First-principles data

| Compound | Symmetry | Case | Functional | Remark | Result |
|---|---|---|---|---|---|
| single Au adatom on uncoated TaC(100) | - | - | rev-vdW-DF2 | the same calculation in r2SCAN+rVV10 missed its lab check on barriers | activation energy for adatom hopping along the easiest direction 0.070 eV |
| rutile TiO2 | - | cobalt atom occupying a titanium lattice site, charge -2, spin 3/2, about D2h symmetry, nucleus: O with 2 Ti at 1.86 to 1.87 Å and 1 Co at 2.08 Å, 2.08 Å from the atom with the most spin, mean of 4 alike | HSE06 | - | isotropic part of the ¹⁷O hyperfine tensor -12.4 MHz; anisotropic part b of the ¹⁷O hyperfine interaction (A∥ = a_iso + 2b) -2.25 MHz; e²qQ/h for ¹⁷O 1.44 MHz; electric field gradient asymmetry parameter 0.81; net unpaired spin inside the atomic Voronoi polyhedron 0.034 electrons; l = 0 projected spin population in the atom's PAW sphere 0.004 electrons |
| amorphous InGaZnO_x (In/Ga/Zn molar ratio 1/4/1) | - | no defects introduced | r²SCAN with semicore states | such values missed their lab check; a learned potential made the glass | site- and sample-averaged magnitude of the quadrupolar coupling C_Q for ¹⁷O (8 quenched samples) 4.57 MHz; average absolute oxygen-17 quadrupole coupling constant C_Q (smallest of 8 quenched samples) 4.31 MHz; maximum over 8 quenched structures of the average absolute quadrupolar coupling C_Q for ¹⁷O 4.88 MHz; 1σ dispersion of the mean absolute C_Q(¹⁷O) over 8 quenched samples 0.18 MHz; mean magnitude of the ⁶⁷Zn nuclear quadrupole coupling constant C_Q, averaged over 8 quenched samples 24.0 MHz; mean size of the quadrupole coupling C_Q of ⁶⁷Zn, lowest of 8 quenched samples 19.4 MHz |
| argutite (GeO2) | - | cadmium atom occupying a germanium lattice site, charge -1, spin 1/2, about D2h symmetry, nucleus: Ge with 6 O at 1.87 to 1.91 Å, 5.76 Å from the atom with the most spin, mean of 2 alike | DD-PBE0 on HSE06 geometries | the isotropic part lacks core polarization | isotropic component of the germanium-73 hyperfine tensor 1.18 MHz; uniaxial part (A∥ − A_iso)/2 of the Ge-73 hyperfine tensor -0.02 MHz |
| β-Si3N4(0001) with 6.0 NH2 and 6.0 NH per nm² | - | band of the symmetric N-H stretch of weakly hydrogen-bonded NH2 bonded to Si (5 modes per cell) at the reacting site before the step N-MoF5* + NH3 → N-MoF4(NH2)* + HF (earlier: MoF6 binds at N-H and loses F as HF; one surface proton had also moved), 1.5 nm² cell | r²SCAN+rVV10 | such values missed their lab check in r2SCAN+rVV10 | intensity-weighted ⟨ν̃_harm⟩ 3514 cm-1; harmonic wavenumber with deuterium substituted for hydrogen 2542 cm-1 |
| GaSb (F-43m) with Cd on 1.56% of the Ga sites (2.7×10²⁰ cm⁻³) | - | periodic array of neutral dopants, at the undoped r2SCAN+rVV10 lattice, no spin-orbit coupling | r2SCAN | not checked against measurements | band velocity at EF normalised to the undoped value after correction for band folding by the dopant array 0.97; fraction of spectral weight remaining in the unfolded band at the Fermi surface (FS) 93 %; contribution of cadmium orbitals to the band on the Fermi surface (FS) 1.4 %; replaced-atom character of the undoped band at the Fermi surface 0.4 % |
| aqueous-phase [Hf(C3H2O4)(OH)(H2O)5]+ | - | square antiprismatic, singlet, ligand bound by 2 carboxyl O; ligand, in any protonation state: malonate | B3LYP-D4/C-PCM with 12 explicit outer waters | - | avg. d(Hf–O_carboxyl) 2.155 Å; mean Hf–O(hydroxido) bond length 2.111 Å; mean bond length ⟨Hf–Ow⟩ 2.276 Å; number of H-bonds donated by the solute to the outer waters 10; number of H-bonds accepted by the solute from the outer waters 5 |
| zinc-blende BN | - | molybdenum interstitial, N_defect = 1E+20 cm-3, zero defect charge | HSE06 (partly with r²SCAN force constants) + T-matrix and Boltzmann transport | the same calculation in r2SCAN missed its lab check; from a small supercell, whose images affect the defect strongly | phonon thermal conductivity kph at 300 K for a Casimir length of 20 nm 43.5 W/(m K); phonon thermal conductivity kph at 300 K for a Casimir length of 100 nm 78.0 W/(m K); phonon thermal conductivity kph at 300 K for a Casimir length of 1000 nm 106 W/(m K) |
| rhombohedral AlLaO3 | R-3c | fluorine atom occupying an oxygen lattice site paired with a nitrogen atom occupying an oxygen lattice site, q = 0 | r2SCAN | such values missed their lab check | ΔEB(O 1s) w.r.t. perfect bulk (initial-state approx., 1 atom, 4.9 Å from defect center) 0.18 eV |
| Pca2₁ HfO2 with 6.25% Lu on cation sites, compensated by vacancies on 1.56% of O sites | - | biaxially strained (-2%) (111) film, single Hf30Lu2O63 SQS, coherent polarization reversal through the tetragonal structure | r2SCAN | not checked against measurements | switching barrier Eb 51.4 meV per formula unit; energy of the switched state relative to the initial state, with the dopant sites unchanged 12.3 meV per formula unit; half of the polarisation reversal 2P_s along the c-axis 51.2 μC/cm² |
| 2H-MoS2 | - | nitrogen atom occupying a sulfur lattice site paired with a tantalum atom occupying a molybdenum lattice site, 2H polytype, at the measured lattice, charge -1, Cs symmetry, atom: the defect's N, with 2 Mo and 1 Ta as neighbours | r2SCAN | - | single-atom spring constant k_max along the stiffest direction with all other atoms clamped 17.7 eV/Å²; on-site force constant along the intermediate principal axis (all other atoms fixed) 16.5 eV/Å²; minimum principal value of the onsite force-constant tensor Φii (all other atoms clamped) 13.8 eV/Å² |
| amorphous InGaZnO_x (In/Ga/Zn molar ratio 2/1/3) | - | O atom (bonded to 2 In and 1 Zn at 2.02 to 2.23 Å), quenched, defect-free, sample ID 4 | r2SCAN | such values missed their lab check; a learned potential made the glass | NQCC C_Q for ¹⁷O 4.40 MHz; quadrupolar asymmetry parameter ηQ 0.66 |
| α-Al2O3 | R-3c | F on O's site next to Mg on Al's site, charge -1, spin 1/2, about C1 symmetry, nucleus: O with 4 Al at 1.82 to 2.04 Å, 2.04 Å from the atom with the most spin | r²SCAN on HSE06 geometries | this charge is never the stable one | e²qQ/h for ¹⁷O 2.18 MHz; net unpaired spin inside the atomic Voronoi polyhedron 0.098 electrons |
| monoclinic ZrO2 | P21/c | gallium atom occupying a zirconium lattice site paired with a hafnium atom occupying a zirconium lattice site, charge -1, atom: Ga with 6 O at 1.92 to 2.24 Å, part of the defect | HSE06 ΔSCF on r²SCAN geometries | such values missed their lab check, which had only other elements | ΔEB(Ga 2p) relative to Ga_Zr (q = -1) 0.01 eV |
| chlorine at the site of an oxygen dangling bond backed by one Hf near the a-HfO2/ML WS2 interface | - | depth in a-HfO2 = 2.0 Å, relative to interface 1 | HISS | one site in one model; shallow levels aren't counted | stable charge state q for all Fermi levels in the gap of the WS2 monolayer 0.00 e |
| amorphous In-Zn mixed oxide with a molar In-to-Zn ratio of 2:1 | - | O atom (bonded to 2 In and 1 Zn at 1.87 to 2.09 Å), quenched, defect-free, sample ID 6 | r2SCAN | such values missed their lab check; a learned potential made the glass; the sign means little, as η is near 1 | NQCC C_Q for ¹⁷O -4.01 MHz; quadrupolar asymmetry parameter ηQ 0.99 |
| the reaction RuCl4* + Al* → RuCl3* + AlCl* on Al/Ru-terminated RuAl(110) | - | - | RPBE//rev-vdW-DF2 | - | transition-state energy relative to the separately adsorbed reactants 0.80 eV |
| amorphous In-Ga-Zn oxide (In:Ga:Zn = 2:3:1) | - | O atom (neighbours Zn at 1.87 Å (which has 3 O), In at 2.15 Å (5 O), In at 2.20 Å (6 O); 2.97 Å from the defect) at an O vacancy with one H 3.0 Å away (charge 0; as H on metal; the missing O was bonded to 2 Ga and 1 Zn; the metals nearest to the vacant site are Zn at 2.1 Å, In at 2.1 Å, In at 2.5 Å, Ga at 3.2 Å and Ga at 3.6 Å) | r2SCAN | not checked against measurements; a learned potential made the glass; this form is never the stable one in HSE06 | Fermi contact coupling A_iso of ¹⁷O -88.0 MHz; smallest-magnitude ¹⁷O A-tensor principal component -70.0 MHz; intermediate-magnitude principal value of the ¹⁷O hyperfine tensor -71.0 MHz; largest-magnitude principal component of the oxygen-17 hyperfine interaction -124 MHz |
| amorphous InGaZnO_x (In/Ga/Zn molar ratio 2/1/2) | - | O atom (neighbours Ga at 1.85 Å (which has 4 O), Ga at 1.85 Å (4 O), In at 2.31 Å (5 O); 2.44 Å from the defect) at an O vacancy (charge 0; the missing O was bonded to 2 In and 2 Ga; nearest metals In at 1.9 Å, Ga at 2.1 Å, Ga at 2.2 Å, In at 2.4 Å and Zn at 2.9 Å), smeared by 1 eV, energy axis anchored to the peak position measured for ZnO | r²SCAN with half a core hole | such values missed their lab check; a learned potential made the glass; it may ionize in a larger cell | O K-edge onset energy (σ = 0.25 Mb) 531.42 eV; center of gravity of the O K-edge absorption from 528 to 548 eV 538.75 eV; O K-edge XANES peak energy (peak 1 of 3) 533.9 eV; position of the 2nd of 3 oxygen K-edge absorption peaks 537.2 eV; energy of the 3rd of 3 peaks in the O K-edge XAS spectrum 546.2 eV |
| 10-cation-layer free-standing (0001) slab of hexagonal wurtzite ZnO (P63mc) | - | 2×2, +1 O²⁻ on the positive face and −1 O²⁻ on the negative face, per 36 Å² cell | r²SCAN+rVV10 | not checked against measurements; the relaxation didn't fully converge | mean cation Bader charge QB in cation layer 1 from the positively polarised surface 1.24 e; mean cation Bader charge QB in cation layer 2 from the positively polarised surface 1.26 e; mean cation Bader charge QB in cation layer 3 from the positively polarised surface 1.27 e; mean cation Bader charge QB in cation layer 4 from the positively polarised surface 1.27 e; mean cation Bader charge QB in cation layer 5 from the positively polarised surface 1.27 e; mean cation Bader charge QB in cation layer 6 from the positively polarised surface 1.27 e |
| wurtzite GaN | P63mc | iron atom occupying a gallium lattice site paired with an oxygen atom occupying a nitrogen lattice site, charge 0, spin 2, about Cs symmetry, nucleus: Ga with 4 N at 1.92 to 1.96 Å, 3.09 Å from the atom with the most spin, mean of 2 alike | DD-PBE0 on HSE06 geometries | - | nuclear quadrupole coupling constant (NQCC) of gallium-69 -6.44 MHz; net unpaired spin inside the atomic Voronoi polyhedron 0.008 electrons |
| amorphous InGaZnO_x (In/Ga/Zn molar ratio 5/1/6) | - | random O atom, no defects introduced | LAK with a full core hole on r²SCAN geometries | such values missed their lab check; a learned potential made the glass | mean O K-edge absorption onset over 56 sites (cross-section threshold 0.25 Mb, 1 eV broadening, calibrated to the measured ZnO peak) 531.67 eV; min E_onset of the O K edge (56 sites, σ_abs = 0.25 Mb, broadening 1 eV, aligned to exp. ZnO peak) 530.74 eV; maximum O K-edge absorption onset over 56 sites (cross-section threshold 0.25 Mb, 1 eV broadening, calibrated to the measured ZnO peak) 532.51 eV; standard deviation (1σ) of the O K-edge absorption onset over 56 sites 0.39 eV; O K-edge absorption onset averaged over the 3 sites bonded to 2 In and 1 Zn (0.25 Mb threshold, 1 eV broadening, calibrated to the measured ZnO peak) 531.00 eV; O K-edge absorption onset averaged over the 11 sites bonded to 2 In and 2 Zn (0.25 Mb threshold, 1 eV broadening, calibrated to the measured ZnO peak) 531.48 eV |
| amorphous Ga2O3 | - | O atom (bonded to 3 Ga; 2.81 Å from the defect) at an O vacancy with one H 3.0 Å away (charge -1; as H on metal; the missing O was bonded to 3 Ga; the metals nearest to the vacant site are Ga at 1.0 Å, Ga at 1.8 Å, Ga at 2.5 Å, Ga at 3.0 Å and Ga at 3.2 Å) | HSE06 on r²SCAN geometries | such values missed their lab check; a learned potential made the glass; metals trap two of the electrons; includes a lasting rearrangement of the glass | NQCC C_Q for ¹⁷O 7.21 MHz |
| ZrHfO4 | Pc | aluminum atom occupying a zirconium lattice site paired with the hydrogen interstitial, polar orthorhombic phase, Hf and Zr in alternate (001) planes, charge -1, spin 1/2, about C1 symmetry, nucleus: Zr with 7 O at 2.06 to 2.28 Å, 3.47 Å from the atom with the most spin | r²SCAN on HSE06 geometries | hardly checked against measurements for such a metal; this charge is never the stable one; the orbital term is left out, and may be large; the isotropic part lacks core polarization; in a test radical the isotropic part was over 25% off the all-electron value | ⁹¹Zr anisotropic hyperfine coupling constant b (A∥ = a + 2b) -2.10 MHz |